Cd(IO3)2 (cadmium iodate) [P21]
functional: r2SCAN, of the electrons alone, at long wavelengths
refractive index: 1.928
birefringence δ: 0.204

LiMo3Se3 [Imma]
functional: r2SCAN+rVV10
magnetic moment per atom: 0.00 μ_B/atom